Task: estimate the r²SCAN+rVV10 result for Zn$_{3}$MgSe$_{4}$ in P$\bar{4}$3m.
Answer: calculated density 4.77 g/cm³, ΔE vs. competing phases 20 meV per atom and cohesive energy of the solid 3.18 eV per atom

Task: estimate the r2SCAN result for SrFe4Sb12 in Im-3.
Answer: calculated density 7.50 g/cm³, ΔE vs. competing phases 41 meV per atom, cohesive energy of the solid 3.10 eV per atom and total density of states (TDOS) at E$_{F}$ 0.27 per eV per atom

Q: What does PBE give for KBrO$_{3}$ in R3m?
A: The calculated density is 2.96 g/cm³, the ΔE vs. competing phases is 87 meV per atom and the cohesive energy of the solid is 2.95 eV per atom.
Experiment gives it a density of 3.27 g/cm³ (hexagonal, 298 K).

Q: What does r2SCAN give for CdPtEu in Pnma?
A: The calculated density is 11.03 g/cm³, the ΔE vs. competing phases is -41 meV per atom, the cohesive energy of the solid is 3.81 eV per atom and the total density of states (TDOS) at E$_{F}$ is 0.58 per eV per atom.

Q: What does r²SCAN+rVV10 give for FeAg$_{2}$O$_{4}$ in Fd$\bar{3}$m?
A: The calculated density is 6.45 g/cm³, the ΔE vs. competing phases is 97 meV per atom and the cohesive energy of the solid is 3.90 eV per atom.

Q: What does r2SCAN give for CsCl-type OsTi?
A: The calculated density is 13.52 g/cm³, the ΔE vs. competing phases is -275 meV per atom, the cohesive energy of the solid is 7.21 eV per atom and the total density of states (TDOS) at E$_{F}$ is 0.16 per eV per atom.

Q: What does HSE06 give for silver subfluoride (Ag2F) in P-3m1?
A: The calculated density is 8.47 g/cm³ and the ΔE vs. competing phases is -30 meV per atom.
Experimentally, Ag2F (P-3m1) has a density of 8.6 g/cm³ (298 K).

Q: What does r2SCAN give for Ir$_{3}$Mo$_{2}$B$_{4}$ in Cmmm (no spin)?
A: The calculated density is 13.54 g/cm³, the cohesive energy of the solid is 6.62 eV per atom and the total density of states (TDOS) at E$_{F}$ is 0.409 per eV per atom.

Task: estimate the r²SCAN+rVV10 result for LaLiRb$_{2}$Cl$_{6}$ in P2$_{1}$/c.
Answer: calculated density 3.06 g/cm³, ΔE vs. competing phases 50 meV per atom and cohesive energy of the solid 4.02 eV per atom

Task: estimate the r²SCAN+U result for wolframite-type WMgO$_{4}$ in P2/c.
Answer: calculated density 6.89 g/cm³ and ΔE vs. competing phases -116 meV per atom
In the lab, WMgO4 (P2/c) shows a density of 6.89 g/cm³.

Q: What does PBE give for MnRb$_{2}$S$_{2}$ in Ibam?
A: The calculated density is 3.25 g/cm³, the ΔE vs. competing phases is -36 meV per atom and the cohesive energy of the solid is 3.33 eV per atom.

Task: estimate the PBE result for DyPt2Si in Pnma.
Answer: calculated density 13.64 g/cm³, ΔE vs. competing phases -36 meV per atom and total density of states (TDOS) at E$_{F}$ 0.39 per eV per atom

Task: estimate the PBE result for Hf$_{5}$Si$_{3}$ in P6$_{3}$/mcm.
Answer: calculated density 10.92 g/cm³, ΔE vs. competing phases 35 meV per atom, cohesive energy of the solid 6.46 eV per atom and total density of states (TDOS) at E$_{F}$ 0.41 per eV per atom
Experiment gives it a density of 10.8 g/cm³ (D8_8, possibly stabilised by C, N, O or B impurities, X-ray density).

Task: estimate the r2SCAN result for trirutile Li$_{2}$GeF$_{6}$.
Answer: calculated density 3.66 g/cm³ and cohesive energy of the solid 4.34 eV per atom

Q: What does r2SCAN give for AlSbOF$_{6}$ in C2/m?
A: The calculated density is 3.95 g/cm³, the ΔE vs. competing phases is 34 meV per atom and the cohesive energy of the solid is 4.45 eV per atom.

Q: What does r2SCAN give for Cd$_{4}$Pt$_{2}$Ba in P4$_{2}$/mnm?
A: The calculated density is 10.22 g/cm³, the ΔE vs. competing phases is -45 meV per atom, the cohesive energy of the solid is 3.07 eV per atom and the total density of states (TDOS) at E$_{F}$ is 0.33 per eV per atom.